| Compound | Symmetry | System | Functional | Remark | E_surf [J m⁻²] |
|---|---|---|---|---|---|
| Fe4Co3 | I4/mmm | (001) surface, 9.8 Å film | PET-OMat-S (machine-learned potential) | - | 2.69 |
| Cu3NiPt2 | C2/m, #12 | (1 0 0) face, 3.9 Å slab | HSE12s | doubtful: it includes the strain energy of another functional's geometry | 1.77 |
| Ni2FeMn | R3m, #160 | (11-20) face, 7.3 Å slab | PBEsol | doubtful | 2.85 |
| Sn3U | Pm-3m, #221 | (1 1 1) face, 5.2 Å slab | LDA | not the ground state; doubtful: it includes the strain energy of another functional's geometry | 1.10 |
| Be2SrN2 | I4/mcm, #140 | (1 0 0) face, 8.4 Å slab | HSE12 | doubtful: it includes the strain energy of another functional's geometry | 2.24 |
| Bi2U | P4/nmm, #129 | (1 0 0) face, 8.8 Å slab | PET-OMat-S (machine-learned potential) | not the ground state | 0.67 |
| AgAu | P-3m1, #164 | (10-11) face, 9.6 Å slab | PBEsol | - | 1.11 |
| LiRbBr2 | Immm, #71 | (0 0 1) face, 7.7 Å slab | PBEsol | - | 0.22 |
| NaO2Br | P21/c, #14 | (0 1 0) face, 17.0 Å slab | HSE06 | - | 0.13 |
| SrNiGa3 | I4mm | (100) surface, 10.7 Å film | LDA | doubtful: it includes the strain energy of another functional's geometry | 1.15 |
| Zn3Sr2As2O2 | I4/mmm, #139 | (1 0 0) face, 8.1 Å slab | PBEsol | - | 0.92 |
| CuTi5 | Cmmm, #65 | (1 0 0) face, 4.0 Å slab | r²SCAN | - | 1.74 |
| In2AuCa | Cmcm, #63 | (0 0 1) face, 11.3 Å slab | PBEsol | - | 1.04 |
| NiCoAs | F-43m, #216 | (1 1 0) face, 3.8 Å slab | vdW-DF3-opt1 | doubtful: it includes the strain energy of another functional's geometry | 1.58 |
| Y2Ba2Ge2O | I4/mmm, #139 | (1 0 0) face, 11.6 Å slab | SevenNet-0 (machine-learned potential) | - | 0.62 |
| Cu2AuRh | P4/mmm, #123 | (1 1 0) face, 7.8 Å slab | PET-OMAD-S (machine-learned potential) | - | 1.79 |